Crystal, System, Theory, Remark, Intrinsic coercive field from the path's steepest slope (forward) [MV/cm], Intrinsic coercive field from the path's steepest slope (backward) [MV/cm]
polar orthorhombic (Pca21) HfO2 with Gd on 6.25% of the cation sites and compensating vacancies on 1.56% of the O sites, "(111) film, -1% biaxial strain, Hf30Gd2O63 SQS cell, homogeneous polarization switching with polar and spacer layers interchanged", r2SCAN, the same calculation in r2SCAN+rVV10 missed its lab check; real films switch at far lower fields, 14.0, 10.4
Ce-alloyed polar Pca2₁ HfO2 with Ce on 12.5% of cation sites, "(111) film, 0% biaxial strain, Hf28Ce4O64 SQS cell, homogeneous polarization switching with polar and spacer layers interchanged", r2SCAN, the same calculation in r2SCAN+rVV10 missed its lab check; another path to the same state is lower; real films switch at far lower fields, 11.8, 11.4
polar Pca2₁ ZrO2 with cation-site fractions of 3.12% Ba and 3.12% Mo, "stress-free, single Zr30BaMoO64 special quasirandom structure, collective polarization reversal through the nonpolar tetragonal intermediate", r2SCAN+rVV10, this method missed its lab check; real films switch at far lower fields, 7.4, 7.6
polar orthorhombic (Pca21) Hf0.25Zr0.75O2 with Gd on 6.25% of the cation sites and compensating vacancies on 1.56% of the O sites, "stress-free, one quasi-random Zr23Hf7Gd2O63 cell, uniform polarization reversal with oxygen crossing the cation planes, through Pbcm", r2SCAN, the same calculation in r2SCAN+rVV10 missed its lab check; real films switch at far lower fields, 16.6, 16.1
wurtzite Al0.75Sc0.25N with silicon substituted on 6.25% of cation sites and a compensating cation-vacancy concentration of 2.08% of cation sites, "(0001) epitaxial film, biaxial strain of -2%, alloy modelled by one Al32Sc12Si3N48 SQS, spatially uniform P reversal passing through hexagonal BN-like layers", LDA, the same calculation in r2SCAN+rVV10 missed its lab check; real films switch at far lower fields, 32.4, 33.7
polar orthorhombic (Pca21) ZrO2 with Zn on 3.12% of the cation sites and compensating vacancies on 1.56% of the O sites, "(111) film, -2% biaxial strain, Zr31ZnO63 SQS cell, homogeneous polarization switching with polar and spacer layers interchanged", r2SCAN+rVV10, this method missed its lab check; real films switch at far lower fields, 7.8, 5.0
polar orthorhombic (Pca21) HfO2 with Y on 12.5% of the cation sites and compensating vacancies on 3.12% of the O sites, "(111)-oriented film at +2% epitaxial strain, biaxial, one Hf28Y4O62 special quasirandom structure, uniform switching through the Pbcm phase, oxygen ions passing through the cation planes", PBEsol, the same calculation in r2SCAN+rVV10 missed its lab check; real films switch at far lower fields, 22.9, 30.5
polar Pca2₁ HfO2 with cation-site fractions of 6.25% Al and 6.25% Nb, "(001) layer under equibiaxial strain of 0%, one Hf28Al2Nb2O64 special quasi-random cell, domain-wall-free polarization reversal through the tetragonal phase", r2SCAN+rVV10, this method missed its lab check; the tetragonal structure is distorted; real films switch at far lower fields, 14.0, 14.3
polar orthorhombic (Pca21) HfO2 with Ho on 12.5% of the cation sites and compensating vacancies on 3.12% of the O sites, "zero stress, single Hf28Ho4O62 SQS, homogeneous polarization switching via Pbcm, O ions crossing the cation planes", LDA, the same calculation in r2SCAN+rVV10 missed its lab check; real films switch at far lower fields, 23.6, 29.8
Zn-Ti co-doped wurtzite AlN with 16.7% Zn and 16.7% Ti on the cation sites, "(0001) epitaxial film, biaxial strain of -2%, alloy modelled by one Al32Zn8Ti8N48 SQS, spatially uniform P reversal passing through hexagonal BN-like layers", LDA, the same calculation in r2SCAN+rVV10 missed its lab check; real films switch at far lower fields, 36.7, 35.4
polar o-ZrO2 co-doped with cation-site La (3.12%) and anion-site Cl (1.56%), "zero stress, single Zr31LaO63Cl SQS, homogeneous polarization switching via Pbcm, O ions crossing the cation planes", PBEsol, the same calculation in r2SCAN+rVV10 missed its lab check; real films switch at far lower fields, 14.5, 13.5
wurtzite Al0.67Sc0.33N in which Si replaces 4.17% of the cations and C replaces 4.17% of the anions, "0 GPa, one Al30Sc16Si2C2N46 quasirandom supercell, spatially uniform +P to −P switching through P6_3/mmc", r2SCAN+rVV10, this method missed its lab check; real films switch at far lower fields, 14.7, 13.3
polar orthorhombic (Pca21) Hf0.5Zr0.5O2 with Ba on 6.25% of the cation sites and compensating vacancies on 3.12% of the O sites, "(001)-oriented film at 0% epitaxial strain, biaxial, one Hf15Zr15Ba2O62 special quasirandom structure, uniform switching through the Pbcm phase, oxygen ions passing through the cation planes", LDA, the same calculation in r2SCAN+rVV10 missed its lab check; real films switch at far lower fields, 17.4, 17.8
polar orthorhombic (Pca21) HfO2 with Sc on 12.5% of the cation sites and compensating vacancies on 3.12% of the O sites, "(111)-oriented film at +2% epitaxial strain, biaxial, one Hf28Sc4O62 special quasirandom structure, uniform switching through the Pbcm phase, oxygen ions passing through the cation planes", r2SCAN, the same calculation in r2SCAN+rVV10 missed its lab check; real films switch at far lower fields, 17.9, 18.3
Zn-Hf co-doped wurtzite AlN with 16.7% Zn and 16.7% Hf on the cation sites, "(0001) epitaxial film, biaxial strain of 0%, alloy modelled by one Al32Zn8Hf8N48 SQS, spatially uniform P reversal passing through hexagonal BN-like layers", r2SCAN, the same calculation in r2SCAN+rVV10 missed its lab check; real films switch at far lower fields, 27.8, 27.7
Mg-Si co-doped wurtzite Al0.67Sc0.33N with 4.17% Mg and 4.17% Si on the cation sites, "0 GPa, one Al28Sc16Si2Mg2N48 quasirandom supercell, spatially uniform +P to −P switching through P6_3/mmc", PBEsol, the same calculation in r2SCAN+rVV10 missed its lab check; real films switch at far lower fields, 8.5, 8.8
yttrium-doped wurtzite Al0.67Sc0.33N (16.7% of cation sites), "(0001) epitaxial film, biaxial strain of +1%, alloy modelled by one Al24Sc16Y8N48 SQS, spatially uniform P reversal passing through hexagonal BN-like layers", PBEsol, the same calculation in r2SCAN+rVV10 missed its lab check; real films switch at far lower fields, 11.3, 11.5
wurtzite ZnO with cerium substituted on 4.17% of cation sites and a compensating cation-vacancy concentration of 4.17% of cation sites, "0 GPa, one Zn44Ce2O48 quasirandom supercell, spatially uniform +P to −P switching through P6_3/mmc", r2SCAN+rVV10, this method missed its lab check; includes an atom's hop to another site; real films switch at far lower fields, 18.3, 16.4
polar orthorhombic (Pca21) HfO2 with Sc on 6.25% of the cation sites and compensating vacancies on 1.56% of the O sites, "(111) film, -1% biaxial strain, Hf30Sc2O63 SQS cell, homogeneous polarization switching with polar and spacer layers interchanged", LDA, the same calculation in r2SCAN+rVV10 missed its lab check; real films switch at far lower fields, 15.1, 13.3
polar Pca2₁ ZrO2 with cation-site fractions of 3.12% Ba and 3.12% W, "zero stress, single Zr30BaWO64 SQS, homogeneous polarization switching via Pbcm, O ions crossing the cation planes", r2SCAN+rVV10, this method missed its lab check; real films switch at far lower fields, 13.4, 15.1
polar Pca2₁ HfO2 with cation-site fractions of 6.25% Ca and 12.5% Nb, "zero stress, single Hf26Nb4Ca2O64 SQS, homogeneous polarization switching via Pbcm, O ions crossing the cation planes", PBEsol, the same calculation in r2SCAN+rVV10 missed its lab check; real films switch at far lower fields, 17.3, 20.7
polar orthorhombic (Pca21) HfO2 with Er on 6.25% of the cation sites and compensating vacancies on 1.56% of the O sites, "(111)-oriented film at 0% epitaxial strain, biaxial, one Hf30Er2O63 special quasirandom structure, uniform switching through the Pbcm phase, oxygen ions passing through the cation planes", PBEsol, the same calculation in r2SCAN+rVV10 missed its lab check; real films switch at far lower fields, 19.5, 18.6
polar orthorhombic (Pca21) Hf0.5Zr0.5O2 with Ca on 6.25% of the cation sites and compensating vacancies on 3.12% of the O sites, "(001) film, +2% biaxial strain, Hf15Zr15Ca2O62 SQS cell, homogeneous polarization switching with polar and spacer layers interchanged", LDA, the same calculation in r2SCAN+rVV10 missed its lab check; real films switch at far lower fields, 11.1, 11.3
noncentrosymmetric orthorhombic Pca2₁ polymorph of ZrO2, "(101) film, biaxial strain ε = +3%, uniform switching, spacer layer becoming polar and polar layer becoming spacer", PBEsol, the same calculation in r2SCAN+rVV10 missed its lab check; real films switch at far lower fields, 5.0, 4.9
polar Pca2₁ HfO2 with cation-site fractions of 12.5% Y and 6.25% W, "stress-free, single Hf26Y4W2O64 special quasirandom structure, collective polarization reversal through the nonpolar tetragonal intermediate", PBEsol, the same calculation in r2SCAN+rVV10 missed its lab check; probably an upper bound; real films switch at far lower fields, 15.1, 11.4
Zn-Ti co-doped wurtzite Al0.67Sc0.33N with 8.33% Zn and 8.33% Ti on the cation sites, "0 GPa, one Al24Sc16Ti4Zn4N48 quasirandom supercell, spatially uniform +P to −P switching through P6_3/mmc", LDA, the same calculation in r2SCAN+rVV10 missed its lab check; real films switch at far lower fields, 3.0, 1.5
polar orthorhombic HfO2 (No. 29) with 1.56% of the anions replaced by C and 1.56% of the O sites vacant to balance charge, "stress-free Hf32CO62 supercell, uniform ferroelectric switching through the tetragonal phase", PBEsol, the same calculation in r2SCAN+rVV10 missed its lab check; real films switch at far lower fields, 13.0, 12.3
polar Pca2₁ Hf0.5Zr0.5O2 with cation-site fractions of 6.25% Y and 3.12% W, "zero stress, single Zr15Hf14Y2WO64 SQS, homogeneous polarization switching via Pbcm, O ions crossing the cation planes", r2SCAN, the same calculation in r2SCAN+rVV10 missed its lab check; real films switch at far lower fields, 16.9, 16.7
polar orthorhombic (Pca21) Hf0.5Zr0.5O2 with Ba on 3.12% of the cation sites and compensating vacancies on 1.56% of the O sites, "(001) film at 0% biaxial strain, one quasi-random Zr16Hf15BaO63 cell, uniform polarization reversal with oxygen crossing the cation planes, through Pbcm", r2SCAN, the same calculation in r2SCAN+rVV10 missed its lab check; real films switch at far lower fields, 18.2, 17.1
polar Pca2₁ ZrO2 with cation-site fractions of 6.25% La and 6.25% Ta, "(001) film, -2% biaxial strain, Zr28La2Ta2O64 SQS cell, homogeneous polarization switching with polar and spacer layers interchanged", PBEsol, the same calculation in r2SCAN+rVV10 missed its lab check; real films switch at far lower fields, 7.8, 8.6
wurtzite AlN in which Si replaces 8.33% of the cations and C replaces 8.33% of the anions, "0 GPa, one Al44Si4C4N44 quasirandom supercell, spatially uniform +P to −P switching through P6_3/mmc", r2SCAN+rVV10, this method missed its lab check; real films switch at far lower fields, 31.2, 31.6
Mg-Sn co-doped wurtzite AlN with 16.7% Mg and 16.7% Sn on the cation sites, "0 GPa, one Al32Mg8Sn8N48 quasirandom supercell, spatially uniform +P to −P switching through P6_3/mmc", PBEsol, the same calculation in r2SCAN+rVV10 missed its lab check; real films switch at far lower fields, 24.3, 23.2